The (100) face of monoclinic Fe$_4$ZnGa [C2/m] (slab thickness = 3.5 Å) was studied in HISS (remark: doubtful: it includes the strain energy of another functional's geometry), where its surface energy equals 1.89 J/m2.
Within PET-OMat-S (machine-learned potential), the (11-20) surface of TlGeSbBr6 [P312] (7.1 Å film) is found to have a surface energy of 0.07 J/m2.
Within PBEsol, the (110) face of tetragonal Hf$_5$Fe$_4$Cu [P4/mmm] (slab thickness = 8.7 Å) is found to have a net moment of 0.13 μB/atom.
Within PBEsol, neutral Cu at an interstitial site in monoclinic Ga$_6$N$_5$Sb [Pm] (24-atom host supercell, chemical potentials taken from the elemental phases) is found to have a defect formation energy of 2.47 eV.
A neutral Se monovacancy (next to 1 Cd, 1 Mg and 2 Zn) in monoclinic MgCdZnSe$_3$ [Cm] (supercell size: 36 atoms) was studied in DSH, where its calculated widest gap near the Fermi level equals 3.092 eV and its calculated gap between filled and empty levels equals 3.092 eV.
The (11$\bar{2}$0) face of hexagonal LaZnAsN [P6$_3$mc] (slab thickness = 10.0 Å) was studied in PBEsol, where its work function equals 4.14 eV.
BaSrSn2Zn2Sb4 [Cm] was studied in HSE06 (remark: doubtful: it includes the strain energy of another functional's geometry), where its energy of mixing from BaSnZnSb2 and SrSnZnSb2 in the Cmc21 structure equals 3.017 meV/atom.
La3Cu [Pnma] was studied in optB86b-vdW, where its density of states within about 0.4 eV of the Fermi level equals 1.353 states/eV per atom.
Within PBEsol, a (100) slab of Bi2CuY [P4/nmm] (9.0 Å thick) is found to have a density of states within about 0.2 eV of the Fermi level of 0.506 states/eV per atom.
A neutral Hf self-interstitial in orthorhombic Zr$_3$HfO$_8$ [Pmm2] (24-atom host supercell, chemical potentials taken from the elemental phases) was studied in LDA (remark: doubtful: it includes the strain energy of another functional's geometry), where its defect formation energy equals 2.00 eV.
The (110) surface of PaCl4 [I41/amd] (8.8 Å film) was studied in HISS, where its net moment equals 0.20 μB/atom.
The (11-20) surface of CoCu2 [P-6m2] (3.7 Å film) was studied in EAM (force field), where its surface energy equals 1.93 J/m2.
Ga on the Sn site in monoclinic Sn$_2$Si$_3$C$_2$Ge$_3$ [C2] (1 out of 6) was studied in LDA, where its substitution energy equals -0.22 eV.
A neutral Ta monovacancy (8-fold site) in hexagonal Ta$_5$BGe$_3$ [P6$_3$/mcm] (36-atom host supercell, chemical potentials taken from the elemental phases) was studied in HSE06 (remark: doubtful: it includes the strain energy of another functional's geometry), where its defect formation energy equals 0.93 eV.
monoclinic SrZn$_4$O$_5$ [C2/m] was studied in r2SCAN (remark: doubtful), where its hole mass (harmonic mean over directions) equals 0.909 m_e.
Within PET-OMat-S (machine-learned potential), the (10$\bar{1}$1) face of rhombohedral Co$_2$PtNi$_2$ [R$\bar{3}$m] (slab thickness = 6.7 Å) is found to have a surface energy of 2.16 J/m2.
The (010) face of orthorhombic Mn$_2$Rh$_3$Si [Cmmm] (slab thickness = 18.9 Å) was studied in MACE-MPA-0 (machine-learned potential), where its surface energy equals 1.86 J/m2.
La on the Y site (6-fold site) in hexagonal YCo$_3$Ga$_2$ [P6/mmm] (1 out of 6) was studied in PBEsol, where its density of states within about 0.4 eV of the Fermi level equals 1.011 states/eV per atom, its spin polarisation near the Fermi level equals -27.79 %, its net spin moment of the cell equals 5.327 μB and its largest spin moment on one atom equals 0.720 μB.
Os on the Ir site in skutterudite iridium triarsenide (1 out of 8) was studied in r2SCAN, where its lattice constant a equals 8.515 Å, its mean distance from the doped site to its 6 nearest neighbours equals 2.440 Å and its change in volume per atom equals 0.040 %.
Within PBEsol+SOC, a neutral O vacancy (site 2 of 2) in RbC3O3 [C2/m] (28-atom cell) is found to have a net spin moment of the cell of 2 μB, a largest spin moment on one atom of 0.490 μB and a largest orbital moment on one atom, in size of 0.000 μB.
TiV3C2AsP [Cm] was studied in r2SCAN, where its volume equals 11.7 Å³/atom.
Within PBEsol, the (010) surface of Tl2HfSe3 [P21/m] (5.9 Å film) is found to have a surface energy of 0.44 J/m2.
Ti substituting for Sc (site 2 of 2) in YSc4AlN6 [Pmmm] (1 in 8) was studied in r2SCAN, where its calculated widest gap near the Fermi level equals 0.428 eV and its calculated gap between filled and empty levels equals 0.000 eV.
Within PBEsol+DMFT, the (110) face of tetragonal MnFeCoPd [P4mm] (slab thickness = 3.8 Å) is found to have a calculated band gap of 0.00 eV.
Within PBEsol, cubic Rh$_7$Sn [Fm$\bar{3}$m] is found to have a density of states within about 0.4 eV of the Fermi level of 1.094 states/eV per atom.
hexagonal Ca$_3$AsP$_2$ [P$\bar{6}$2m] was studied in r2SCAN, where its calculated widest gap near the Fermi level equals 0.524 eV and its calculated gap between filled and empty levels equals 0.524 eV.
Within optB88-vdW, a thin (010)-oriented layer of Hf$_2$ZrIn$_3$ (approximately 13 Å in thickness, {110}-oriented in the parent tetragonal frame, cadmium in place of the outermost indium) is found to have a calculated band gap of 0.00 eV.
Within r2SCAN+SOC, Ca substituting for Ti in cubic TiS2 [Fd-3m] (1 in 16) is found to have a calculated gap between filled and empty levels of 0.000 eV.
Within r2SCAN+SOC, W on the Hf site (8-fold site) in hexagonal Hf$_5$In$_3$ [P6$_3$/mcm] (1 out of 20) is found to have a density of states within about 0.4 eV of the Fermi level of 0.700 states/eV per atom.
Within PBEsol, Zn on the Ni site in orthorhombic YNiIn$_2$ [Cmcm] (1 out of 8) is found to have a density of states within about 0.4 eV of the Fermi level of 0.425 states/eV per atom.
Within r2SCAN, Ru on the W site in orthorhombic tungstic oxide [Pbcn] (1 out of 8) (remark: doubtful) is found to have a largest spin moment on one atom of 0.895 μB.
The (100) face of monoclinic Ge$_3$Si [P2$_1$/m] (H-terminated 13.7 Å slab) was studied in SG4, where its electron affinity equals 3.59 eV.